At the r2SCAN meta-GGA level, Li2MnZrSe4 [P2/m] (spin-polarized, FM) shows a computed bandgap energy of 0.00 eV.

At the rVV10 level, C3H3P7S3 [P-1] shows a bulk elastic modulus of 14 GPa.

According to DFT-LDA, MgTaAu6 [P4/mmm] (under biaxial strain of +2.4% in the (100) plane) has an average DOS within approximately ±0.2 eV of the Fermi level of 0.573 states/eV per atom.

According to SevenNet-l3i5 (machine-learned potential), Zr2CuAl [P4/mmm] has a lowest q = 0 optical phonon frequency ν_opt (minus sign if imaginary) of 111.6 cm⁻¹.